Q: What does r2SCAN give for a Ta-for-Al substitution in luzonite Ga₀.₇₅Al₀.₂₅As (ordered phase of the alloy)?
A: The closest tantalum–arsenic distance, charge state +1 is 2.52 Å, the magnitude of the Ta displacement from its lattice site for defect charge +1 is 0.01 Å, the closest tantalum–arsenic distance, charge state 0 is 2.53 Å and the magnitude of the Ta displacement from its lattice site for defect charge 0 is 0.01 Å.

Q: What does HSE06 give for Ta on Al's site in InAl3As4 (P-43m) (an ordered alloy)?
A: The closest tantalum–arsenic distance, charge state -1 is 2.55 Å and the magnitude of the Ta displacement from its lattice site for defect charge -1 is 0.02 Å.